Computed values

the TS of the Ta(CH3O)4(HCHO) + OH abstraction channel in the gas-phase reaction of O atoms with Ta(CH3O)5 (reaction path with spin multiplicity 3) was studied in ωB97X-D3(BJ), where its net spin population on the first reactant's atoms equals 0.94.